Calculations on Bi substituting for Re in a sheet of ReOF2 (1 in 8) with optB88-vdW yield an electron affinity of 6.83 eV.
Calculations on monoclinic KGaSe₂ (C2/c, No. 15) with AM05 yield a mean electron effective mass of 0.26 m_e.
Calculations on infinite-layer LaNiO₂ with GGA-PBEsol yield a density of states within about 0.4 eV of the Fermi level of 0.322 states/eV per atom, a spin polarisation near the Fermi level of -5.48 % and a largest spin moment on one atom of 0.108 μB.
With PBEsol+DMFT, we obtain for the (010) facet of monoclinic V₃S₄ (C2/m, No. 12) (film 4.8 angstroms in thickness) (remark: not the ground state) a largest lasting moment of a d shell in the paramagnet of 2.302 μB and a largest instantaneous moment of a d shell of 2.632 μB.
With GGA-PBEsol, we obtain for a (10-10) film of VMoSi (about 12 Å thick (on the ordered crystal's own axes), with Zr for the outermost V) a work function of 4.44 eV.
With LDA, we obtain for orthorhombic PdAg₂ (Pnma, No. 62) a density of states within about 0.4 eV of the Fermi level of 0.373 states/eV per atom.
Calculations on orthorhombic Mn₂Co₃PtNi₂ (Cmmm, No. 65) with PET-OMat-S (machine-learned potential) yield an elastic Debye temperature of 390.1 K.
Calculations on tetragonal Ti₂PtGe₂ (P4/mbm, No. 127) with GGA-PBEsol yield an elastic Debye temperature of 393.0 K.
Calculations on the (100) surface of BaEr2NiO5 (Immm) (5.5 Å film) with GGA-PBEsol (remark: doubtful) yield an electron affinity of 3.15 eV.
With LDA, we obtain for the (100) facet of tetragonal Y₂Pt₂Sn (P4/mbm, No. 127) (film 11.4 angstroms in thickness) a work function of 3.46 eV.
With SevenNet-0 (machine-learned potential), we obtain for Y_Sc (6-fold site) in rhombohedral Sc₇Cl₁₂ (R3̄, No. 148) (1/14 substitution) a substitution energy of -0.27 eV.
Calculations on trigonal Rb₂NaRhCl₆ (P3̄m1, No. 164) with mBEEF yield a hole mass (harmonic mean over directions) of 4.147 m_e.